Stillinger-Weber (force field) gives Zn2SeTe (R3m) (R3m-ordered, unlike-pair fraction 12%) an E − E(R3m order, 25% unlike pairs) of -0.333 meV atom⁻¹. r2SCAN meta-GGA gives K4Na2SbBi (P-6m2) (under uniaxial strain of -2.4% in the [1-100] direction) a calculated E_gap of 0.54 eV. r2SCAN meta-GGA gives Pd2B (I4/mcm) a calculated E_gap of 0.00 eV. DFT (PBEsol) gives AgF2H (R-3m) (+2% (0001) biaxial strain) a (0001) out-of-plane strain of -2.728 %. HSE06+D3(BJ) predicts that sudovikovite (PtSe2) (applied [1-100]–[11-20] shear of +2.25%) has a near-Fermi-level density of states (DOS, window half-width ≈ 0.2 eV) of 0.066 states/eV per atom. PET-OMat-S (machine-learned potential) predicts that Mg3La3Pt2Ni (P-62m) has a mean atomic volume of 23.3 Å^3/atom. DFT (PBEsol) gives Ta3W3Ti2 (Immm) (pressurized to 8 GPa) a near-Fermi-level density of states (DOS, window half-width ≈ 0.2 eV) of 1.046 states/eV per atom. HSE06 hybrid DFT predicts that R-Nb2O5 (C2/m) (+1.5% (100) biaxial strain) has a maximum distance from O to its first-shell neighbors of 2.157 Å.